Simulation summary

transition-state theory on r2SCAN+rVV10 predicts that the reaction O-H* + RuCp2 → O-Ru(C5H5)* + CpH (RuCp2 = bis(cyclopentadienyl)ruthenium) on dried amorphous SiO2 surface exposing strained Si sites (free OH density 1.4 nm⁻²) (1.45 nm² cell, gas at 10 Pa) (remark: this method missed its lab check on sticking probabilities; one patch of a glass that a learned potential made; the slab has a lower form) has a log10 of the net rate per site in s⁻¹, ignoring competing reactions (150 °C) of -18.9, a log10 of the net rate per site in s⁻¹, ignoring competing reactions (250 °C) of -14.5, a log10 of the net rate per site in s⁻¹, ignoring competing reactions (350 °C) of -11.4 and a log10 of the net rate per site in s⁻¹, ignoring competing reactions (450 °C) of -9.3.
r2SCAN+rVV10 predicts that bis(ethylcyclopentadienyl)ruthenium adsorbed on a full inhibitor layer of bis(dimethylamino)dimethylsilane (bound by SiMe2(NMe2)2 + H* → SiC4H12N* + C2H7N; 2.0 per nm²), less one molecule per cell, on Mo native oxide, modeled as a-MoO3 with 4.1 OH/nm² (1.46 nm² cell) (remark: one patch of a glass that a learned potential made; the adsorbed precursor is ionized, so this holds only at about one per cell) has a shortest distance from the molecule's H to an inhibitor's N of 2.41 Å, a height of the precursor's Ru above the undisturbed layer's top heavy atom of -0.6 Å and a net Bader charge of the adsorbed molecule of 0.48 e.
transition-state theory on optB88-vdW//r2SCAN+rVV10 predicts that the reaction C2H5O* → C2H5* + O* at a full inhibitor layer of ethanol (bound by EtOH → C2H5O* + ½ H2; 6.7 per nm²) on bare W(110) (1.48 nm² cell) (remark: r2SCAN+rVV10 missed its lab check on layers' densities and losses; a lower path may exist; the products may lie far above their lowest places; with estimated vibrations) has a log10 of the reverse rate constant in s⁻¹ (250 °C) of -5.8.
optB88-vdW//r2SCAN+rVV10 predicts that the reaction Ru(tmm)(CO)3 → RuC7H6O3* (in which its C bonds to the surface's O; Ru(tmm)(CO)3 = tricarbonyl(trimethylenemethane)ruthenium) on bare amorphous Al2O3 (1.11 nm² cell) (remark: r2SCAN+rVV10 missed its lab check on barriers; one patch of a glass that a learned potential made; the adsorbed molecule has a nearly broken bond) has an activation barrier (from the adsorbed state) of 0.74 eV.
r2SCAN+rVV10 predicts that Si(NCO)4 adsorbed on a full inhibitor layer of aniline (bound by aniline → C6H6N* + ½ H2; 5.4 per nm²) on bare Cu(111) (1.48 nm² cell) has a shortest distance from the molecule's Si to an inhibitor's H of 2.93 Å, a height of the precursor's Si above the undisturbed layer's top heavy atom of 3.7 Å and a net Bader charge of the adsorbed molecule of -0.02 e.
transition-state theory on HSE06-D3(BJ)//r2SCAN+rVV10 gives the reaction Mo(cht)(CO)2* + H2 → Mo(cht)(CO)2(H2) (which leaves the surface) on amorphous HfO2 with 6.7 OH per nm², carrying the product of Mo(cht)(CO)3 → Mo(cht)(CO)2* + CO (1.19 nm² cell, gas at 10 Pa) (remark: not checked against measurements; one patch of a glass that a learned potential made; the precursor's own reaction is doubtful; the reference surface relaxed to a lower form; the surface rearranged as it relaxed) a Arrhenius activation energy of desorption of the gaseous product (250 °C) of 1.16 eV and a log10 of the rate constant of desorption of the gaseous product in s⁻¹ (250 °C) of 6.6.
r2SCAN+rVV10 predicts that an inhibitor layer of (dimethylamino)trimethylsilane (bound by SiMe3(NMe2) → SiC5H14N* + ½ H2) on bare cubic TaN(100), distorted (1.54 nm² cell, 0.6 molecules per nm²) (remark: its electronic state is in doubt) has a work function of 2.90 eV.
r2SCAN+rVV10 predicts that the reaction C5H7O2* + H2O → Hacac + OH* at a full inhibitor layer of acetylacetone (enol) (bound by Hacac → C5H7O2* + ½ H2; 2.7 per nm²) on clean (0001) facet of Co (1.47 nm² cell) has a H-O distance at the transition state (a bond that the reaction forms) of 1.19 Å, a O-H distance at the transition state (a bond that the reaction breaks) of 1.23 Å, a C-Co distance at the transition state (a bond that the reaction breaks, shortest of 4) of 2.06 Å, a C-Co distance at the transition state (a bond that the reaction breaks, longest of 4) of 2.70 Å, a O-Co distance at the transition state (a bond that the reaction breaks, shortest of 5) of 2.05 Å and a O-Co distance at the transition state (a bond that the reaction breaks, longest of 5) of 2.77 Å.